Calculated properties

Al substituting for Fe in Fe in I4/mmm (1 in 32) was studied in DFT-PBE, where its substitution energy equals -0.7 eV.

Within DFT-PBE, Si substituting for Al in fluorite-type PtAl2 in Fm-3m (1 in 16) (remark: doubtful: it includes the strain energy of another functional's geometry) is found to have a substitution energy of 0.4 eV.

C substituting for N in ZrNbN2 in P-6m2 (1 in 18) was studied in DFT-r2SCAN, where its substitution energy equals 1.5 eV.

Within r2SCAN+rVV10, As substituting for Se in MoSSe in P-6m2 (under +2% of biaxial strain in the (0001) plane, 1 in 8) (remark: doubtful: it includes the strain energy of another functional's geometry) is found to have a substitution energy of 1.7 eV.

Within r2SCAN+D3(BJ)-ATM, antimony on the selenium site (site 4 of 7) in In₇GaTeSe₇ in P3m1 (1 in 28) (remark: doubtful: it includes the strain energy of another functional's geometry) is found to have a substitution energy of 2.2 eV.

Silicon on the nitrogen site (site 3 of 4) in Al₂TaNbN₄O₂ in P1 (1 in 12) was studied in MACE-MPA-0 (machine-learned potential), where its substitution energy equals 4.6 eV.

Ge substituting for Al (site 3 of 6) in Mn4Al11 in P-1 (1 in 22) was studied in DFT-PBEsol, where its substitution energy equals 0.2 eV.

Within DFT (LDA), cadmium on the aluminum site in Ga₃AlP₂As₂ in P1 (1 in 4) (remark: doubtful: it includes the strain energy of another functional's geometry) is found to have a substitution energy of 1.8 eV.

Aluminum on the silicon site in Sn₂Ge₅Si in I4̄ (1 in 4) was studied in RPBE (remark: doubtful: it includes the strain energy of another functional's geometry), where its substitution energy equals 0.1 eV.

Lead on the indium site in K₂NaInP₂ in C2/c (1 in 4) was studied in SevenNet-0 (machine-learned potential), where its substitution energy equals 0.7 eV.

Within DFT-PBE, Ni substituting for Si (8-fold site) in Ca5Si3 in Fmmm (1 in 12) (remark: doubtful: it includes the strain energy of another functional's geometry) is found to have a substitution energy of 1.6 eV.

Phosphorus on the arsenic site (next to 3 Cr and 6 Ni) in CrNiAs in P6̄2m (1 in 9) was studied in DFT-PBE, where its substitution energy equals -0.9 eV.

Within PBE+D3(BJ), Br substituting for Te in Ga4TeSe3 in P3m1 (1 in 4) is found to have a substitution energy of 0.0 eV.

Within revPBE+D3(BJ), Al substituting for Sn in SnSi3C4 in P-43m (1 in 8) (remark: doubtful: it includes the strain energy of another functional's geometry) is found to have a substitution energy of -0.8 eV.

Within DFT-PBEsol, thallium on the lead site in SrPbNb₂O₆ in Fm3̄m (1 in 4) (remark: doubtful: a reported test of magnetic order or of stability may not show what is said of it) is found to have a substitution energy of -1.1 eV.

Carbon on the nitrogen site (site 2 of 5) in Ga₆N₅P in P3m1 (1 in 15) was studied in DFT-r2SCAN, where its substitution energy equals 1.8 eV.

Al substituting for Sn in SnSi2Ge3 in P3m1 (1 in 4) was studied in DFT-PBEsol (remark: doubtful: it includes the strain energy of another functional's geometry), where its substitution energy equals -0.2 eV.

Within PET-OMAD-S (machine-learned potential), tin on the aluminum site (next to 4 Pt) in Pt₃CuAl₈ in Cmmm (1 in 16) is found to have a substitution energy of 0.7 eV.

Within PW91, Cd substituting for In in Ti2InC in P63/mmc (1 in 8) (remark: doubtful: it includes the strain energy of another functional's geometry) is found to have a substitution energy of 0.5 eV.

Lead on the indium site (4-fold site) in tetragonal InTe (1 in 16) was studied in DFT-PBE (remark: doubtful), where its substitution energy equals 0.7 eV.

Within MACE-MPA-0 (machine-learned potential), aluminum on the germanium site (site 5 of 5) in Ge₅Si₃ in P3m1 (1 in 20) is found to have a substitution energy of 0.2 eV.

Within MACE-MPA-0 (machine-learned potential), bromine on the selenium site (site 2 of 2) in As₄SeS in P3m1 (1 in 6) (remark: doubtful: it includes the strain energy of another functional's geometry) is found to have a substitution energy of -0.7 eV.

Within DFT-PBE, Se substituting for Te in 2H-WTe2 in P63/mmc (1 in 16) (remark: doubtful: it includes the strain energy of another functional's geometry) is found to have a substitution energy of -0.7 eV.

Within DFT-PBE, Al substituting for Sn in SnSiGe2 in P3m1 (1 in 9) is found to have a substitution energy of -0.3 eV.

Gallium on the germanium site (site 1 of 2) in SnGe₂Sb₂Te₆ in Cm (1 in 6) was studied in r2SCAN+rVV10, where its substitution energy equals -0.4 eV.

Fe substituting for Mo (site 2 of 3) in ZrMo3Te8 in Pm (1 in 6) was studied in DFT-r2SCAN (remark: doubtful: it includes the strain energy of another functional's geometry), where its substitution energy equals 1.1 eV.

Germanium on the silicon site in NiSi in Pmmn (1 in 16) was studied in DFT (LDA) (remark: doubtful: it includes the strain energy of another functional's geometry), where its substitution energy equals 0.7 eV.

Within DFT-PBE, antimony on the silicon site in TiTaSi₂ in Immm (1 in 16) is found to have a substitution energy of 1.0 eV.

Within DFT-PBEsol, indium on the silicon site in NiSi₂ in Immm (under +2% of biaxial strain in the (110) plane, 1 in 16) is found to have a substitution energy of 1.0 eV.

Indium on the bismuth site (site 1 of 3) in tsumoite (BiTe) (1 in 18) was studied in DFT (LDA) (remark: doubtful: it includes the strain energy of another functional's geometry), where its substitution energy equals 0.0 eV.

Indium on the gallium site in GaP in R3̄m (1 in 26) was studied in WC (remark: doubtful: it includes the strain energy of another functional's geometry), where its substitution energy equals 0.4 eV.

Boron on the silicon site in 3C-SiC in F4̄3m (1 in 16) was studied in DFT (LDA) (remark: doubtful: it includes the strain energy of another functional's geometry), where its substitution energy equals 2.4 eV.